Calculated properties

At the r2SCAN+rVV10 level, the reaction CF3C2H4SH → C3H4F3S* + H* (by C-H scission) on bare (110) face of tungsten (1.13 nm² of surface per supercell) shows a q_Bader of the reacting W atom at the transition state of 0.20 e, a q_Bader of the reacting C atom at the transition state of -0.14 e and a q_Bader of the reacting H atom at the transition state of -0.16 e.